Relaxed structures from a DFT study of these cases:
- bulk polar (Pca21) Hf0.5Zr0.5O2; ordered alloy, stress-free
- bulk fcc Pt; stress-free
- a shorted capacitor of polar (Pca21) Hf0.5Zr0.5O2 (111) between Pt(111) electrodes; 6 cation planes thick, ordered alloy, fcc Pt strained to fit the film, abrupt single-domain model

They can include metastable forms, forms that only their symmetry keeps from distorting, and reference structures, such as a clean host or a free molecule. Many lattices were held, and may come from another functional. Learned potentials proposed many of the starting structures, and made any amorphous part.

A periodic stack of film and electrode (2 H, 12 Hf, 50 O, 35 Pt and 12 Zr atoms), relaxed in r2SCAN+rVV10 with its third lattice vector free:
111
Lattice="-3.4862 6.227 0 -7.2698 0 0 1.1067 1.2987 30.6206" pbc="T T T"
Zr -5.432 2.908 0.043
Hf -1.943 2.963 0.18
O -3.68 1.721 0.543
O -9.296 5.048 0.933
O -7.258 2.756 0.997
O -0.879 0.119 1.701
O -4.86 3.434 1.989
O -7.09 5.939 2.117
O -2.131 2.93 2.313
O -5.735 0.889 2.776
Hf -3.79 1.737 2.796
Zr -7.537 1.822 2.904
Zr -8.935 4.987 3.02
Hf -5.424 5.072 3.104
O -7.186 3.832 3.532
O -2.001 0.915 3.823
O -3.489 4.832 3.899
O -4.354 2.244 4.668
O -8.332 5.568 4.975
O -7.084 1.834 5.084
O -5.607 5.047 5.233
O -1.949 3.017 5.684
Hf -7.272 3.86 5.752
Zr -1.658 0.887 5.95
Zr -3.762 3.933 5.863
Hf -5.42 0.968 6.054
O -3.412 5.946 6.471
O -5.489 3.05 6.783
O -3.471 0.743 6.855
O -7.852 4.368 7.621
O -1.045 1.475 7.908
O -3.295 3.947 8.025
O -5.605 0.938 8.182
O -5.429 5.143 8.605
Hf -3.495 5.983 8.701
Zr -7.251 6.042 8.804
Zr -5.143 3.011 8.898
Hf -1.633 3.088 9.004
O -3.401 1.839 9.419
O -8.992 5.161 9.742
O -6.952 2.911 9.813
O -4.093 6.519 10.565
O -4.499 3.63 10.829
O -6.768 6.032 10.931
O -1.808 3.049 11.134
O -5.432 1.056 11.427
Hf -3.506 1.843 11.596
Zr -7.212 1.954 11.753
Zr -8.624 5.101 11.843
Hf -5.103 5.212 11.953
O -6.811 3.968 12.424
O -1.747 1.085 12.692
O -3.175 5.093 12.769
O -4.177 2.521 13.41
O -7.812 6.015 13.534
O -6.729 1.829 13.871
O -1.587 3.437 14.117
O -5.232 5.257 14.165
Zr -3.468 3.957 14.643
Hf -6.961 4.103 14.603
Zr -1.29 1.121 14.689
Hf -4.91 1.064 14.924
O -3.001 6.081 15.373
O -3.041 1.792 15.615
O -5.26 3.203 15.683
O -7.604 5.515 15.927
O -7.671 2.549 16.105
H -6.758 2.26 16.298
H -2.966 5.926 16.361
Pt -3.248 1.817 17.927
Pt -5.281 3.599 17.911
Pt -2.698 4.47 18.045
Pt -7.34 5.379 17.972
Pt -5.856 0.913 18.102
Pt -4.707 6.254 18.059
Pt -0.669 2.706 18.205
Pt -4.177 2.7 20.331
Pt -6.209 4.507 20.308
Pt -2.159 0.942 20.444
Pt -6.809 1.843 20.508
Pt -1.574 3.603 20.519
Pt -3.598 5.396 20.49
Pt -8.25 6.255 20.456
Pt -5.157 3.641 22.713
Pt -5.744 0.969 22.825
Pt -3.145 1.862 22.785
Pt -7.175 5.407 22.772
Pt -4.567 6.311 22.836
Pt -0.518 2.759 22.894
Pt -2.536 4.524 22.883
Pt -4.106 2.792 25.132
Pt -6.128 4.583 25.145
Pt -6.721 1.923 25.191
Pt -3.515 5.472 25.229
Pt -8.152 6.336 25.167
Pt -5.554 7.248 25.183
Pt -1.501 3.681 25.313
Pt -7.095 5.537 27.52
Pt -9.117 7.355 27.526
Pt -3.026 1.974 27.63
Pt -0.418 2.84 27.648
Pt -5.04 3.755 27.553
Pt -4.494 6.425 27.605
Pt -2.449 4.665 27.673
O -7.047 5.524 29.529
O -0.248 2.633 29.721
O -2.492 5.187 29.85
O -4.774 2.21 30.114
O -4.66 6.323 30.356
Hf -2.698 7.22 30.45
Zr -6.527 7.236 30.616

A periodic stack of film and electrode (2 H, 12 Hf, 50 O, 35 Pt and 12 Zr atoms), relaxed in r2SCAN+rVV10 with its third lattice vector free:
111
Lattice="-3.4862 6.227 0 -7.2698 0 0 2.1205 -0.7996 30.7252" pbc="T T T"
Hf -8.681 3.106 0.064
O -3.094 1.865 0.539
O -6.743 2.911 0.862
O -8.693 5.149 0.855
O -0.298 0.262 1.656
O -4.353 3.55 1.994
O -6.559 6.126 2.141
O -8.855 3.087 2.238
O -5.199 1.033 2.757
Hf -3.238 1.914 2.752
Zr -6.973 2.007 2.791
Zr -8.399 5.141 2.945
Hf -4.877 5.225 3.012
O -6.671 3.994 3.483
O -1.408 1.098 3.768
O -2.945 4.958 3.86
O -3.786 2.369 4.658
O -7.83 5.697 4.962
O -6.537 2.009 5.054
O -5.078 5.208 5.157
O -8.683 3.167 5.694
Hf -6.734 4.023 5.687
Zr -3.221 4.1 5.789
Zr -1.125 1.05 5.863
Hf -4.882 1.125 5.987
O -6.689 -0.114 6.437
O -4.938 3.231 6.741
O -2.93 0.866 6.822
O -7.29 4.501 7.603
O -0.545 1.611 7.898
O -2.763 4.122 7.999
O -5.079 1.102 8.125
Hf -6.749 -0.08 8.638
O -4.902 5.294 8.625
Zr -3.224 -0.014 8.74
Zr -4.618 3.175 8.829
Hf -8.368 3.25 8.933
O -2.901 2.003 9.39
O -8.444 5.347 9.702
O -6.422 3 9.787
O -0.051 0.41 10.554
O -4.008 3.768 10.807
O -2.764 -0.011 10.947
O -1.288 3.226 11.088
O -4.911 1.179 11.589
Hf -2.968 2.039 11.563
Zr -6.738 2.091 11.686
Zr -8.098 5.28 11.785
Hf -4.573 5.356 11.92
O -6.343 4.112 12.372
O -1.225 1.241 12.672
O -2.625 5.186 12.759
O -3.638 2.681 13.372
O -3.902 -0.317 13.745
O -6.323 2.1 13.862
O -4.753 5.38 14.106
O -8.361 3.411 14.46
Hf -6.462 4.163 14.52
Zr -0.797 1.17 14.746
Hf -4.606 1.27 14.716
Zr -2.958 4.176 14.702
O -6.235 0.018 15.27
O -2.7 1.515 15.46
O -4.781 3.286 15.501
Pt -7.035 4.891 17.278
Pt -5.635 0.431 17.398
Pt -0.337 2.235 17.388
Pt -0.941 -0.431 17.496
Pt -2.939 1.337 17.53
Pt -5.004 3.132 17.539
Pt -2.346 4.023 17.518
Pt -5.513 1.79 19.792
Pt -7.549 3.613 19.835
Pt -3.462 0.034 19.853
Pt -0.845 0.934 19.899
Pt -2.891 2.692 19.914
Pt -4.931 4.475 19.919
Pt -2.303 5.388 19.961
Pt -0.655 2.306 22.217
Pt -5.32 3.159 22.246
Pt -1.239 -0.392 22.284
Pt -5.886 0.526 22.327
Pt -3.263 1.411 22.277
Pt -2.68 4.101 22.303
Pt -7.335 4.993 22.25
Pt -0.993 1.008 24.576
Pt -5.665 1.891 24.65
Pt -3.038 2.798 24.607
Pt -7.691 3.681 24.566
Pt -5.085 4.575 24.641
Pt -3.615 0.146 24.677
Pt -2.444 5.437 24.82
Pt -0.751 2.367 26.921
Pt -1.302 -0.335 26.953
Pt -3.38 1.418 26.993
Pt -5.485 3.252 26.974
Pt -7.453 5.005 27.038
Pt -2.785 4.094 27.111
Pt -5.945 0.573 27.171
O -3.204 2.634 28.619
O -1.063 0.082 28.896
H -0.083 0.288 29.059
H -4.601 3.175 29.13
O -5.504 3.55 29.343
O -5.97 0.67 29.55
O -0.909 3.306 29.958
O -3.278 0.243 30.217
Hf -8.437 5.29 30.49
Zr -2.705 2.245 30.645
O -3.148 4.395 30.572
Zr -4.976 5.303 30.703
